Computed values

monoclinic AgAuS4 (P2/c), absolute temperature 600 K by r2SCAN meta-GGA => κph ∥ a 1.1 W/m·K, κL along b 0.55 W/m·K, c-axis lattice thermal conductivity 1.5 W/m·K
monoclinic BiLa2O5 (C2) by r2SCAN meta-GGA => stiffness coefficient c11 186 GPa, stiffness coefficient c12 58.6 GPa, stiffness coefficient c13 56.9 GPa, stiffness coefficient c22 129 GPa, stiffness coefficient c23 57.2 GPa, stiffness coefficient c33 197 GPa
ilmenite-type O3TiZn (R-3), absolute temperature 600 K by r2SCAN meta-GGA => median mean free path (MFP) of heat-conducting phonons 12 nm, median vg (heat carriers) 3.8 km/s, median τ of heat-carrying phonons 2.7 ps
cubic Al2La5Ru3 (I2_13) by r2SCAN meta-GGA => bulk resistivity at room temperature 200 micro-ohm cm